DFT results

TaN(001)–amorphous SiO$_{2}$–TaN(001) junction with O added at an areal density of 4.0 nm⁻², model's 82 O atoms bonded to two Si in the amorphous SiO2 in a stack by PBEsol on r2SCAN geometries (remark: atoms' shifts narrowly missed their lab check; one small model of the interface; the shift's zero is unsure by a few tenths of an eV) -> mean initial-state O 1s binding-energy shift (relative to the mean line 3 to 5.5 Å from the metal in the amorphous SiO2) -0.08 eV, lowest initial-state O 1s binding-energy shift (relative to the mean line 3 to 5.5 Å from the metal in the amorphous SiO2) -0.67 eV, highest initial-state O 1s binding-energy shift (relative to the mean line 3 to 5.5 Å from the metal in the amorphous SiO2) 0.51 eV
single-layer MoS$_{2}$ with an amorphous Al$_{2}$O$_{3}$ overlayer, model's 15 O atoms bonded to four Al in the amorphous Al2O3 in a stack by PBEsol on HSE06+D3(BJ) geometries (remark: atoms' shifts narrowly missed their lab check; one small model of the interface) -> mean initial-state O 1s binding-energy shift (relative to the mean line inside the amorphous Al2O3) 0.36 eV, lowest initial-state O 1s binding-energy shift (relative to the mean line inside the amorphous Al2O3) -0.05 eV, highest initial-state O 1s binding-energy shift (relative to the mean line inside the amorphous Al2O3) 0.75 eV
reduced-density amorphous InGaZnO$_{4}$ (ρ = 5.53 g cm⁻³), 10 O atoms (those within 4 Å of the defect) at an O vacancy (charge 0; the missing O was bonded to 1 In and 2 Ga; nearest metals Ga at 1.5 Å, In at 1.7 Å, Ga at 2.5 Å, Zn at 3.3 Å and In at 3.4 Å) by r²SCAN (remark: not checked against measurements; a learned potential made the glass) -> mean initial-state O 1s binding-energy shift (relative to the same atoms without the defect) -0.20 eV
amorphous In-Ga-Zn-O (In:Ga:Zn = 2:1:1), 10 non-hydroxyl O atoms (those within 4 Å of the defect) at interstitial H (charge -1; as a hydroxyl; nearest metals Ga at 2.4 Å, In at 2.7 Å, In at 2.7 Å, In at 2.8 Å and In at 2.8 Å) by r²SCAN (remark: not checked against measurements; a learned potential made the glass; metals trap two of the electrons, and in HSE06 such forms are almost never as stable as charge +1; without the cell's charged background, about 0.2 eV higher per unit of positive charge) -> mean initial-state O 1s binding-energy shift (relative to the same atoms without the defect) -0.26 eV
m-phase HfO$_{2}$(001) on an amorphous SiO$_{2}$ layer, model's 2 O atoms bonded to two Si and one Hf in the amorphous SiO2 in a stack by PBEsol on HSE06 geometries (remark: atoms' shifts narrowly missed their lab check; one small model of the interface; includes this model's interface dipole) -> mean initial-state O 1s binding-energy shift (relative to the mean line inside the monoclinic HfO2) 1.11 eV, lowest initial-state O 1s binding-energy shift (relative to the mean line inside the monoclinic HfO2) 1.03 eV, highest initial-state O 1s binding-energy shift (relative to the mean line inside the monoclinic HfO2) 1.18 eV
amorphous In-Ga-Zn-O (In:Ga:Zn = 3:1:2), 13 O atoms (those within 4 Å of the defect) at an O vacancy (charge +2; the missing O was bonded to 2 In and 1 Zn; nearest metals Zn at 2.0 Å, In at 2.3 Å, In at 2.6 Å, Ga at 3.2 Å and Zn at 3.3 Å) by r²SCAN (remark: not checked against measurements; a learned potential made the glass; without the cell's charged background, about 0.2 eV higher per unit of positive charge) -> mean initial-state O 1s binding-energy shift (relative to the same atoms without the defect) 0.34 eV
amorphous In-Ga-Zn-O (In:Ga:Zn = 2:2:1), 11 non-hydroxyl O atoms (those within 4 Å of the defect) at interstitial H (charge +1; as a hydroxyl; nearest metals Ga at 2.4 Å, In at 2.6 Å, In at 2.7 Å, In at 3.0 Å and Ga at 3.3 Å) by r²SCAN (remark: not checked against measurements; a learned potential made the glass; includes a lasting rearrangement of the glass; without the cell's charged background, about 0.2 eV higher per unit of positive charge) -> mean initial-state O 1s binding-energy shift (relative to the same atoms without the defect) 0.05 eV
indium gallium oxide (amorphous, 1 In per 1 Ga), 10 O atoms (those within 4 Å of the defect) at an O vacancy (charge 0; the missing O was bonded to 1 In and 2 Ga; nearest metals Ga at 1.5 Å, Ga at 1.6 Å, In at 2.3 Å, In at 3.5 Å and Ga at 3.6 Å) by r²SCAN (remark: not checked against measurements; a learned potential made the glass; includes a lasting rearrangement of the glass) -> mean initial-state O 1s binding-energy shift (relative to the same atoms without the defect) -0.07 eV
amorphous In-Ga-Zn oxide (In:Ga:Zn = 1:1:2), 12 O atoms (those within 4 Å of the defect) at an O vacancy (charge +2; the missing O was bonded to 1 In, 1 Ga and 2 Zn; nearest metals Zn at 2.4 Å, Zn at 2.4 Å, Ga at 2.6 Å, Zn at 3.3 Å and Ga at 3.4 Å) by r²SCAN (remark: not checked against measurements; a learned potential made the glass; includes a lasting rearrangement of the glass; without the cell's charged background, about 0.2 eV higher per unit of positive charge) -> mean initial-state O 1s binding-energy shift (relative to the same atoms without the defect) -0.36 eV
indium zinc oxide (amorphous, 1 In per 5 Zn), 15 O atoms (those within 4 Å of the defect) at an O vacancy holding two H (charge 0; as two H on metals; the missing O was bonded to 1 In and 3 Zn; nearest metals Zn at 2.0 Å, Zn at 2.1 Å, In at 2.4 Å, Zn at 2.6 Å and Zn at 2.6 Å) by r²SCAN (remark: not checked against measurements; a learned potential made the glass) -> mean initial-state O 1s binding-energy shift (relative to the same atoms without the defect) -0.01 eV
a-Al$_{2}$O$_{3}$-coated a-In$_{3}$GaZn$_{2}$O$_{8}$, model's 6 O atoms bonded to two In, one Ga and one Zn in the amorphous In3GaZn2O8 in a stack by PBEsol on HSE06 geometries (remark: atoms' shifts narrowly missed their lab check; one small model of the interface) -> mean initial-state O 1s binding-energy shift (relative to the mean line inside the amorphous In3GaZn2O8) 0.26 eV, lowest initial-state O 1s binding-energy shift (relative to the mean line inside the amorphous In3GaZn2O8) -0.04 eV, highest initial-state O 1s binding-energy shift (relative to the mean line inside the amorphous In3GaZn2O8) 0.66 eV
amorphous SiO2 between Ru(0001) electrodes with 1.1 more O per nm², model's 3 O atoms bonded to two Ru and one Si in the amorphous SiO2 in a stack by PBEsol on r2SCAN geometries (remark: atoms' shifts narrowly missed their lab check; one small model of the interface; the shift's zero is unsure by a few tenths of an eV) -> mean initial-state O 1s binding-energy shift (relative to the mean line 3 to 5.5 Å from the metal in the amorphous SiO2) 0.31 eV, lowest initial-state O 1s binding-energy shift (relative to the mean line 3 to 5.5 Å from the metal in the amorphous SiO2) 0.25 eV, highest initial-state O 1s binding-energy shift (relative to the mean line 3 to 5.5 Å from the metal in the amorphous SiO2) 0.39 eV
SiO2 on the polar faces of GaN, model's 52 O atoms bonded to two Si in the amorphous SiO2 in a stack by PBEsol on HSE06 geometries (remark: atoms' shifts narrowly missed their lab check; one small model of the interface) -> mean initial-state O 1s binding-energy shift (relative to the mean line inside the amorphous SiO2) 0.04 eV, lowest initial-state O 1s binding-energy shift (relative to the mean line inside the amorphous SiO2) -0.32 eV, highest initial-state O 1s binding-energy shift (relative to the mean line inside the amorphous SiO2) 0.70 eV
amorphous In-Ga-Zn-O (In:Ga:Zn = 1:2:1), 13 non-hydroxyl O atoms (those within 4 Å of the defect) at interstitial H (charge -1; as a hydroxyl; nearest metals In at 2.5 Å, In at 2.6 Å, In at 2.6 Å, Ga at 2.9 Å and In at 3.0 Å) by r²SCAN (remark: not checked against measurements; a learned potential made the glass; it may ionize in a larger cell; metals trap two of the electrons, and in HSE06 such forms are almost never as stable as charge +1; includes a lasting rearrangement of the glass; without the cell's charged background, about 0.2 eV higher per unit of positive charge) -> mean initial-state O 1s binding-energy shift (relative to the same atoms without the defect) 0.02 eV
monoclinic-phase HfO$_{2}$(001) capacitor with Ti$_{3}$AlC(001) electrodes, model's 3 O atoms bonded to two Hf and one Al in the monoclinic HfO2(001) in a stack by PBEsol on r2SCAN geometries (remark: atoms' shifts narrowly missed their lab check; one small model of the interface; the stack's own moments are left out; the shift's zero is unsure by a few tenths of an eV) -> mean initial-state O 1s binding-energy shift (relative to the mean line 3 to 5.5 Å from the metal in the monoclinic HfO2(001)) -0.05 eV, lowest initial-state O 1s binding-energy shift (relative to the mean line 3 to 5.5 Å from the metal in the monoclinic HfO2(001)) -0.22 eV, highest initial-state O 1s binding-energy shift (relative to the mean line 3 to 5.5 Å from the metal in the monoclinic HfO2(001)) 0.05 eV
amorphous Al2O3 on amorphous SiO2, model's 57 O atoms bonded to three Al in the amorphous Al2O3 in a stack by PBEsol on HSE06 geometries (remark: atoms' shifts narrowly missed their lab check; one small model of the interface) -> mean initial-state O 1s binding-energy shift (relative to the mean line inside the amorphous Al2O3) 0.06 eV, lowest initial-state O 1s binding-energy shift (relative to the mean line inside the amorphous Al2O3) -0.92 eV, highest initial-state O 1s binding-energy shift (relative to the mean line inside the amorphous Al2O3) 1.06 eV
amorphous Al2O3 on amorphous InGa3Zn2O8, model's 2 O atoms bonded to three Al and one Zn in the amorphous Al2O3 in a stack by PBEsol on HSE06 geometries (remark: atoms' shifts narrowly missed their lab check; one small model of the interface; includes this model's interface dipole) -> mean initial-state O 1s binding-energy shift (relative to the mean line inside the amorphous InGa3Zn2O8) -0.26 eV, lowest initial-state O 1s binding-energy shift (relative to the mean line inside the amorphous InGa3Zn2O8) -0.31 eV, highest initial-state O 1s binding-energy shift (relative to the mean line inside the amorphous InGa3Zn2O8) -0.22 eV
La-doped HfO$_{2}$/SiO$_{2}$ dielectric stack on the (001) surface of silicon, model's 2 O atoms bonded to two Si and one La in the amorphous HfO2 in a stack by PBEsol on HSE06 geometries (remark: atoms' shifts narrowly missed their lab check; one small model of the interface; includes this model's interface dipole) -> mean initial-state O 1s binding-energy shift (relative to the mean line inside the amorphous SiO2 on the channel's upper face) 0.21 eV, lowest initial-state O 1s binding-energy shift (relative to the mean line inside the amorphous SiO2 on the channel's upper face) 0.08 eV, highest initial-state O 1s binding-energy shift (relative to the mean line inside the amorphous SiO2 on the channel's upper face) 0.34 eV
indium zinc oxide (amorphous, 1 In per 3 Zn), 81 O atoms, non-defective cell, melt-quench realization 1 by r²SCAN (remark: not checked against measurements; a learned potential made the glass) -> mean initial-state O 1s binding-energy shift (of the 19 bonded to 2 In and 2 Zn, relative to the mean of all) 0.09 eV, mean initial-state O 1s binding-energy shift (of the 5 bonded to 3 In and 1 Zn, relative to the mean of all) -0.08 eV, mean initial-state O 1s binding-energy shift (of the 32 bonded to 1 In and 3 Zn, relative to the mean of all) 0.03 eV, mean initial-state O 1s binding-energy shift (of the 3 bonded to 3 Zn, relative to the mean of all) -0.49 eV, mean initial-state O 1s binding-energy shift (of the 16 bonded to 4 Zn, relative to the mean of all) 0.04 eV
amorphous In-Ga-Zn-O (In:Ga:Zn = 1:3:2), 11 non-hydroxyl O atoms (those within 4 Å of the defect) at interstitial H (charge +1; as a hydroxyl; nearest metals Ga at 2.3 Å, Zn at 2.7 Å, In at 2.7 Å, Ga at 2.9 Å and In at 2.9 Å) by r²SCAN (remark: not checked against measurements; a learned potential made the glass; without the cell's charged background, about 0.2 eV higher per unit of positive charge) -> mean initial-state O 1s binding-energy shift (relative to the same atoms without the defect) 0.13 eV
indium zinc oxide (amorphous, 1 In per 2 Zn), 12 non-hydroxyl O atoms (those within 4 Å of the defect) at interstitial H (charge +1; as a hydroxyl; nearest metals Zn at 2.4 Å, Zn at 2.6 Å, Zn at 2.6 Å, Zn at 2.6 Å and Zn at 2.7 Å) by r²SCAN (remark: not checked against measurements; a learned potential made the glass; the structure isn't a minimum in HSE06; without the cell's charged background, about 0.2 eV higher per unit of positive charge) -> mean initial-state O 1s binding-energy shift (relative to the same atoms without the defect) -0.02 eV
amorphous Ga-Zn oxide (Ga:Zn = 1:1), 12 O atoms (those within 4 Å of the defect) at an O vacancy holding one H (charge +1; as H on metal; the missing O was bonded to 2 Ga and 2 Zn; nearest metals Zn at 1.8 Å, Zn at 2.0 Å, Ga at 2.5 Å, Zn at 3.0 Å and Ga at 3.0 Å) by r²SCAN (remark: not checked against measurements; a learned potential made the glass; without the cell's charged background, about 0.2 eV higher per unit of positive charge) -> mean initial-state O 1s binding-energy shift (relative to the same atoms without the defect) 0.04 eV
monoclinic HfO2(010) between W(110) electrodes with 5.6 more O per nm², model's 13 O atoms bonded to two Hf and two W in the monoclinic HfO2(010) in a stack by PBEsol on r2SCAN geometries (remark: atoms' shifts narrowly missed their lab check; one small model of the interface; the shift's zero is unsure by a few tenths of an eV) -> mean initial-state O 1s binding-energy shift (relative to the mean line 3 to 5.5 Å from the metal in the monoclinic HfO2(010)) 0.50 eV, lowest initial-state O 1s binding-energy shift (relative to the mean line 3 to 5.5 Å from the metal in the monoclinic HfO2(010)) 0.14 eV, highest initial-state O 1s binding-energy shift (relative to the mean line 3 to 5.5 Å from the metal in the monoclinic HfO2(010)) 0.79 eV
amorphous form of In$_{2}$O$_{3}$, 17 non-hydroxyl O atoms (those within 4 Å of the defect) at an O vacancy holding two H (charge +2; as one H on metal and a hydroxyl; the missing O was bonded to 4 In; nearest metals In at 2.0 Å, In at 2.3 Å, In at 2.4 Å, In at 3.0 Å and In at 3.7 Å) by r²SCAN (remark: not checked against measurements; a learned potential made the glass; without the cell's charged background, about 0.2 eV higher per unit of positive charge) -> mean initial-state O 1s binding-energy shift (relative to the same atoms without the defect) 0.06 eV
amorphous In-Ga-Zn-O (In:Ga:Zn = 5:1:6), 12 non-hydroxyl O atoms (those within 4 Å of the defect) at interstitial H (charge -1; as a hydroxyl; nearest metals Zn at 2.3 Å, In at 2.6 Å, In at 2.8 Å, Zn at 2.9 Å and In at 2.9 Å) by r²SCAN (remark: not checked against measurements; a learned potential made the glass; it may ionize in a larger cell; metals trap two of the electrons, and in HSE06 such forms are almost never as stable as charge +1; without the cell's charged background, about 0.2 eV higher per unit of positive charge) -> mean initial-state O 1s binding-energy shift (relative to the same atoms without the defect) -0.07 eV
amorphous In-Ga-Zn oxide (In:Ga:Zn = 2:1:3), 11 O atoms (those within 4 Å of the defect) at interstitial H (charge -1; as H on metal; nearest metals Zn at 1.6 Å, Zn at 1.9 Å, Zn at 2.1 Å, Zn at 2.3 Å and Zn at 3.0 Å) by r²SCAN (remark: not checked against measurements; a learned potential made the glass; usually not the lowest form at this charge; without the cell's charged background, about 0.2 eV higher per unit of positive charge) -> mean initial-state O 1s binding-energy shift (relative to the same atoms without the defect) -0.15 eV
SiO$_{2}$/Al$_{0.25}$Ga$_{0.75}$N system (polar Al$_{0.25}$Ga$_{0.75}$N orientations), model's 51 O atoms bonded to two Si in the amorphous SiO2 in a stack by PBEsol on HSE06 geometries (remark: atoms' shifts narrowly missed their lab check; one small model of the interface) -> mean initial-state O 1s binding-energy shift (relative to the mean line inside the amorphous SiO2) 0.03 eV, lowest initial-state O 1s binding-energy shift (relative to the mean line inside the amorphous SiO2) -0.63 eV, highest initial-state O 1s binding-energy shift (relative to the mean line inside the amorphous SiO2) 0.70 eV
amorphous In-Ga-Zn-O (In:Ga:Zn = 3:2:1), 13 non-hydroxyl O atoms (those within 4 Å of the defect) at interstitial H (charge -1; as a hydroxyl; nearest metals Ga at 2.3 Å, Zn at 2.5 Å, Ga at 2.6 Å, In at 2.8 Å and In at 2.8 Å) by r²SCAN (remark: not checked against measurements; a learned potential made the glass; metals trap two of the electrons, and in HSE06 such forms are almost never as stable as charge +1; includes a lasting rearrangement of the glass; without the cell's charged background, about 0.2 eV higher per unit of positive charge) -> mean initial-state O 1s binding-energy shift (relative to the same atoms without the defect) -0.15 eV
amorphous In-Ga-Zn oxide (In:Ga:Zn = 4:2:3), 13 O atoms (those within 4 Å of the defect) at an O vacancy (charge +2; the missing O was bonded to 2 In, 1 Ga and 1 Zn; nearest metals Zn at 2.0 Å, In at 2.3 Å, In at 2.4 Å, Ga at 2.5 Å and Ga at 2.7 Å) by r²SCAN (remark: not checked against measurements; a learned potential made the glass; without the cell's charged background, about 0.2 eV higher per unit of positive charge) -> mean initial-state O 1s binding-energy shift (relative to the same atoms without the defect) 0.20 eV
SiO$_{2}$ on strained Si$_{0.5}$Ge$_{0.5}$(001) lattice-matched in plane to Si, model's 68 O atoms bonded to two Si in the amorphous SiO2 in a stack by PBEsol on HSE06 geometries (remark: atoms' shifts narrowly missed their lab check; one small model of the interface; the alloy is an ordered stand-in) -> mean initial-state O 1s binding-energy shift (relative to the mean line inside the amorphous SiO2) 0.04 eV, lowest initial-state O 1s binding-energy shift (relative to the mean line inside the amorphous SiO2) -0.26 eV, highest initial-state O 1s binding-energy shift (relative to the mean line inside the amorphous SiO2) 0.36 eV
amorphous In-Zn oxide (In:Zn = 2:1), 12 O atoms (those within 4 Å of the defect) at interstitial H (charge -1; as H on metal; nearest metals In at 1.8 Å, In at 1.9 Å, Zn at 2.9 Å, In at 3.0 Å and Zn at 3.4 Å) by r²SCAN (remark: not checked against measurements; a learned potential made the glass; usually not the lowest form at this charge; without the cell's charged background, about 0.2 eV higher per unit of positive charge) -> mean initial-state O 1s binding-energy shift (relative to the same atoms without the defect) -0.07 eV
amorphous In-Ga-Zn-O (In:Ga:Zn = 3:1:1), 13 non-hydroxyl O atoms (those within 4 Å of the defect) at interstitial H (charge +1; as a hydroxyl; nearest metals In at 2.4 Å, In at 2.8 Å, Zn at 2.8 Å, In at 2.8 Å and In at 2.9 Å) by r²SCAN (remark: not checked against measurements; a learned potential made the glass; without the cell's charged background, about 0.2 eV higher per unit of positive charge) -> mean initial-state O 1s binding-energy shift (relative to the same atoms without the defect) 0.09 eV